First-principles data

Within r²SCAN0, MgAgCl₃ (space group R3̄, rhombohedral) (+4.5% isotropic strain within the (0001) plane) is found to have a calculated Eg of 5.7 eV.
elpasolite Rb2KGaF6 (space group Fm-3m) was studied in DD-r²SCANH, where its calculated minimum direct energy gap equals 11.93 eV.
Within PBEsol, ordered Mg₀.₂Cd₀.₄Hg₀.₄Se (space group I4̄m2, tetragonal) (ε_[110] = -2.4%, uniaxial) is found to have a lowest zone-centre optic mode frequency (negative when imaginary) of 19.06 cm⁻¹.
Within vdW-DF2, CdMg₂Se₃ (space group Immm, orthorhombic) is found to have an E_form of -1.1 eV/atom.
La4Pt2Cu3Ag3 (space group Fmm2) was studied in HISS (remark: doubtful: it relaxed to a cell whose proportions differ from the given one's by over 8%), where its volume per atom equals 23 Å3/atom.
TaIrRhZn (space group I4̄m2, tetragonal) (ε_[001] = +0.75%, uniaxial) was studied in r2SCAN, where its strain averaged over the two transverse directions equals -0.298 %.
Mg₆Pd₂Cu (space group P3̄m1, trigonal) was studied in HSE06, where its volume per atom equals 18 Å3/atom.
Within r2SCAN, MgCd₂Sn₂Te₅ (space group I4̄m2, tetragonal) is found to have an E_form of -0.4 eV/atom.
Within PBEsol, Ca2Sc3GaTe8 (space group Pm) (on the lattice of Ca2Al3GaTe8) (remark: without LO-TO splitting) is found to have an ω_max(Γ) of 305 cm⁻¹.
Hf₂SnS₆ (space group P3̄m1, trigonal) (under an applied pressure of 1.5 GPa) was studied in rVV10, where its lowest zone-centre optic mode frequency (negative when imaginary) equals 24.46 cm⁻¹.
MoNi₂ (space group P6/mmm, hexagonal) was studied in HSE06 (remark: without LO-TO splitting), where its ω_max(Γ) equals 316 cm⁻¹.
Within RPA@r²SCAN, NaAgCdGeO4 (space group I-4) is found to have an E_form of -1.4 eV/atom.
Within PBEsol, Lu₂BiAsO₈ (space group C2, monoclinic) (+2.4% isotropic strain within the (001) plane) (remark: doubtful: the cells may differ in a second way, such as a distortion that only some of them made, so their differences needn't come from the stated change) is found to have a lowest zone-centre optic mode frequency (negative when imaginary) of 77.06 cm⁻¹ and a mean electronic dielectric constant ε∞ of 5.303.
Na₂BaSiS₄ (space group I4̄2m, tetragonal) was studied in PBEsol, where its static εr equals 10.
Within r2SCAN, Sn₃Pb₃Si₂ (space group P3m1, trigonal) (+1% isotropic strain within the (0001) plane) is found to have a lowest zone-centre optic mode frequency (negative when imaginary) of 20.12 cm⁻¹.
Within HSE06, Ir₅Rh₃ (space group P4/mmm, tetragonal) is found to have a volume per atom of 14 Å3/atom.